Calculated properties

PBE0-D3(BJ)//ωB97X-D3(BJ) predicts that gaseous MoOS (name: oxosulfidomolybdenum) (remark: the singlet is spin-contaminated, so the true gap is probably about twice this) has an electronic energy of the singlet state with respect to the triplet state of 0.26 eV.
PBE0-D3(BJ)//ωB97X-D3(BJ) gives gaseous TiCl(NH3)⁺ (triplet, cation of: amminechlorotitanium) (remark: the singlet is spin-contaminated, so the true gap is probably about twice this) an electronic energy of the singlet state with respect to the triplet state of 0.41 eV.
r²SCAN-D4//ωB97X-D3(BJ) predicts that gaseous ReF3 (name: rhenium trifluoride) (remark: the singlet is spin-contaminated, so the true gap is probably about twice this) has an electronic energy of the singlet state with respect to the triplet state of 0.30 eV.
r²SCAN-D4//ωB97X-D3(BJ) gives gaseous W(CO)2 (name: dicarbonyltungsten) (remark: the singlet is spin-contaminated, so the true gap is probably about twice this) an electronic energy of the singlet state with respect to the triplet state of 0.20 eV.
r²SCAN-D4//ωB97X-D3(BJ) gives gaseous MoOI2 (name: diiodooxomolybdenum) (remark: the singlet is spin-contaminated, so the true gap is probably about twice this) an electronic energy of the singlet state with respect to the triplet state of 0.18 eV.
B2GP-PLYP-D3(BJ)//ωB97X-D3(BJ) gives gaseous Mo(iPrCp)2 (name: bis(isopropylcyclopentadienyl)molybdenum) (remark: the singlet is spin-contaminated, so the true gap is probably about twice this) an electronic energy of the singlet state with respect to the triplet state of 0.25 eV.
r²SCAN-D4//ωB97X-D3(BJ) gives gaseous VBr2⁺ (triplet, cation of: vanadium dibromide) (remark: the singlet is spin-contaminated, so the true gap is probably about twice this) an electronic energy of the singlet state with respect to the triplet state of 0.43 eV.
B2GP-PLYP-D3(BJ)//ωB97X-D3(BJ) predicts that gaseous SOCl⁻ (triplet, anion of: chlorooxosulfur) (remark: a ground state's spin is unsure) has an electronic energy of the singlet state with respect to the triplet state of 0.11 eV.
ωB97M-V//ωB97X-D3(BJ) gives gaseous VH4⁺ (triplet, rearranged, cation of: vanadium tetrahydride) (remark: the singlet is spin-contaminated, so the true gap may differ much) an electronic energy of the singlet state with respect to the triplet state of 0.45 eV.
ωB97M-V//ωB97X-D3(BJ) predicts that gaseous Sn(NH2)⁻ (triplet, anion of: amidotin) (remark: the singlet is spin-contaminated, so the true gap is probably about twice this) has an electronic energy of the singlet state with respect to the triplet state of 0.14 eV.
ωB97M-V//ωB97X-D3(BJ) predicts that gaseous MoCp2Me⁺ (triplet, cation of: bis(cyclopentadienyl)(methyl)molybdenum) (remark: a ground state's spin is unsure) has an electronic energy of the singlet state with respect to the triplet state of 0.10 eV.
ωB97M-V//ωB97X-D3(BJ) gives gaseous ZrCl(NH2) (name: amidochlorozirconium) (remark: the singlet is spin-contaminated, so the true gap may differ much; a ground state's spin is unsure) an electronic energy of the singlet state with respect to the triplet state of 0.02 eV.
B2GP-PLYP-D3(BJ)//ωB97X-D3(BJ) gives gaseous WCp⁻ (triplet, anion of: (cyclopentadienyl)tungsten) (remark: the singlet is spin-contaminated, so the true gap is probably about twice this; a ground state's spin is unsure; spin-contaminated) an electronic energy of the singlet state with respect to the triplet state of -0.04 eV.
ωB97M-V//ωB97X-D3(BJ) gives gaseous SI⁺ (triplet, cation of: sulfur monoiodide) (remark: the singlet is spin-contaminated, so the true gap is probably about twice this) an electronic energy of the singlet state with respect to the triplet state of 0.29 eV.
B2GP-PLYP-D3(BJ)//ωB97X-D3(BJ) predicts that gaseous WO(OMe)⁺ (triplet, cation of: methoxooxotungsten) (remark: the singlet is spin-contaminated, so the true gap may differ much; a ground state's spin is unsure) has an electronic energy of the singlet state with respect to the triplet state of 0.12 eV.
B2GP-PLYP-D3(BJ)//ωB97X-D3(BJ) gives gaseous GeCl⁻ (triplet, anion of: chlorogermylidyne radical) (remark: the singlet is spin-contaminated, so the true gap is probably about twice this) an electronic energy of the singlet state with respect to the triplet state of 0.24 eV.